Crystal	Case	Functional	Remark	low-frequency dielectric constant for E ⊥ c, clamped cell	c-axis static dielectric constant, strain-clamped
wurtzite AlN with Mg on 16.7% of the cation sites and V on 8.33% of the cation sites	stress-free, one quasi-random Al36Mg8V4N48 cell	GGA-PBEsol	-	9.91	11.90
wurtzite-type GaN with lithium substituted on 16.7% and niobium on 16.7% of the cation sites	unstressed, disorder represented by a single Ga₃₂Li₈Nb₈N₄₈ quasirandom cell	r²SCAN	not checked against measurements; the gap is narrow, which makes responses unsure	13.13	18.17